Computed values

With r2SCAN+rVV10, we obtain for TaTl3Se3S (R3m) a shear modulus of 7.9 GPa, a Young's modulus of 21.6 GPa, a Poisson ratio of 0.36, a density of 7.38 g/cm³, a hydrostatic bulk modulus of 26.3 GPa and a universal anisotropy index of 4.3. With r2SCAN+rVV10, we obtain for La2CaN (P-3m1) a shear modulus of 16.1 GPa, a Young's modulus of 42.5 GPa, a Poisson ratio of 0.32, a density of 4.61 g/cm³, a hydrostatic bulk modulus of 38.3 GPa and a universal anisotropy index of 3.9. With DFT-r2SCAN, we obtain for Ga6Au3Ca2 (P-62m) a shear modulus of 28.8 GPa, a Young's modulus of 76.6 GPa, a Poisson ratio of 0.33, a density of 8.17 g/cm³, a hydrostatic bulk modulus of 73.6 GPa and a universal anisotropy index of 0.10. With DFT-r2SCAN, we obtain for Ga2AuMg6 (P-62m) a shear modulus of 30.0 GPa, a Young's modulus of 76.2 GPa, a Poisson ratio of 0.27, a density of 4.55 g/cm³, a hydrostatic bulk modulus of 53.9 GPa and a universal anisotropy index of 0.47. With DFT-r2SCAN, we obtain for BiHf2 (C2/m) a shear modulus of 53.8 GPa, a Young's modulus of 137 GPa, a Poisson ratio of 0.28, a density of 13.3 g/cm³, a hydrostatic bulk modulus of 102 GPa and a universal anisotropy index of 1.0. Calculations on Hf3ScSi4 (Pm) with DFT-r2SCAN yield a shear modulus of 88.9 GPa, a Young's modulus of 221 GPa, a Poisson ratio of 0.25, a density of 8.40 g/cm³, a hydrostatic bulk modulus of 145 GPa and a universal anisotropy index of 0.56. Calculations on La3BiO3 (C2/m) with DFT-r2SCAN yield a shear modulus of 34.6 GPa, a Young's modulus of 91.2 GPa, a Poisson ratio of 0.32, a density of 7.09 g/cm³, a hydrostatic bulk modulus of 81.4 GPa and a universal anisotropy index of 0.24. Calculations on Pd2Ni2Ti2HfAs4 (Pm) with DFT-r2SCAN yield a shear modulus of 61.3 GPa, a Young's modulus of 161 GPa, a Poisson ratio of 0.31, a density of 8.49 g/cm³, a hydrostatic bulk modulus of 143 GPa and a universal anisotropy index of 0.16. With r2SCAN+rVV10, we obtain for C22H28Cl6O9 (R3m) a shear modulus of 5.2 GPa, a Young's modulus of 13.9 GPa, a Poisson ratio of 0.34, a density of 1.64 g/cm³, a hydrostatic bulk modulus of 14.5 GPa and a universal anisotropy index of 1.7. With DFT-r2SCAN, we obtain for Sc2Cu2Si3 (Cmcm) a shear modulus of 84.5 GPa, a Young's modulus of 207 GPa, a Poisson ratio of 0.22, a density of 4.66 g/cm³, a hydrostatic bulk modulus of 125 GPa and a universal anisotropy index of 0.09. Calculations on NiCoSrP2 (I-4m2) with DFT-r2SCAN yield a shear modulus of 52.5 GPa, a Young's modulus of 131 GPa, a Poisson ratio of 0.25, a density of 5.33 g/cm³, a hydrostatic bulk modulus of 85.1 GPa and a universal anisotropy index of 0.71. Calculations on W7Mo5 (C2/m) with DFT-r2SCAN yield a shear modulus of 146 GPa, a Young's modulus of 377 GPa, a Poisson ratio of 0.29, a density of 15.5 g/cm³, a hydrostatic bulk modulus of 300 GPa and a universal anisotropy index of 0.09. With DFT-r2SCAN, we obtain for InAu2MgSr (I-4m2) a shear modulus of 18.4 GPa, a Young's modulus of 50.5 GPa, a Poisson ratio of 0.37, a density of 8.54 g/cm³, a hydrostatic bulk modulus of 62.5 GPa and a universal anisotropy index of 0.73. Calculations on AuSc2Ge2 (P4/mbm) with DFT-r2SCAN yield a shear modulus of 54.8 GPa, a Young's modulus of 140 GPa, a Poisson ratio of 0.28, a density of 7.77 g/cm³, a hydrostatic bulk modulus of 107 GPa and a universal anisotropy index of 0.40. With DFT-r2SCAN, we obtain for Sc4Pd3Pt2 (C2/m) a shear modulus of 34.5 GPa, a Young's modulus of 95.1 GPa, a Poisson ratio of 0.38, a density of 9.47 g/cm³, a hydrostatic bulk modulus of 131 GPa and a universal anisotropy index of 1.9. With DFT-r2SCAN, we obtain for Ni2IrSn (P4/mmm) a shear modulus of 97.5 GPa, a Young's modulus of 253 GPa, a Poisson ratio of 0.30, a density of 13 g/cm³, a hydrostatic bulk modulus of 209 GPa and a universal anisotropy index of 0.30.